Simulation summary

Formula & Symmetry & Method & Result \\
\hline
K2CdPH & P21/m & HSE06 & computed minimum direct band gap 2.10 eV; computed band gap including spin-orbit coupling 2.06 eV \\
monoclinic CsScV2S7 & C2, monoclinic & HSE06 & computed minimum direct band gap 2.29 eV; computed band gap including spin-orbit coupling 2.15 eV \\
orthorhombic NaYb(CO3)F2 & Pnma, orthorhombic & HSE06 & computed minimum direct band gap 4.22 eV \\
rhombohedral FrIBr2 & R-3m, rhombohedral & r²SCAN+rVV10 & computed minimum direct band gap 2.39 eV; computed band gap including spin-orbit coupling 1.93 eV; computed direct gap E_g,dir with spin-orbit coupling included 2.19 eV \\
triclinic Ca2NiTe4O10Cl2 & P-1, triclinic & HSE06 & computed minimum direct band gap 4.54 eV; computed band gap including spin-orbit coupling 4.37 eV \\
monoclinic C5H5CuIN3O2 & P2_1/c, monoclinic & r²SCAN+rVV10 & computed minimum direct band gap 1.00 eV; computed band gap including spin-orbit coupling 0.76 eV \\
orthorhombic HfWO4 & Cmmm, orthorhombic & GW (G0W0@HSE06) & computed minimum direct band gap 1.56 eV; Z_VBM 0.78; spectral weight of the quasiparticle peak at the CBM 0.79 \\
orthorhombic Bi6Cr2O15 & Ccc2, orthorhombic & r2SCAN & computed minimum direct band gap 2.58 eV; computed band gap including spin-orbit coupling 2.57 eV \\
orthorhombic NaCd2GaF8 & Cmmm, orthorhombic & HSE06 & computed minimum direct band gap 5.99 eV; computed band gap including spin-orbit coupling 5.97 eV \\
C2H8CdCl3N & P21/c & HSE06 & computed minimum direct band gap 5.63 eV; computed band gap including spin-orbit coupling 5.62 eV \\
triclinic C16H20Br6N6O2Re & P-1, triclinic & HSE06 & computed minimum direct band gap 3.13 eV \\
cubic Fr2KMoCl6 & Fm-3m, cubic & HSE06 & computed minimum direct band gap 3.75 eV \\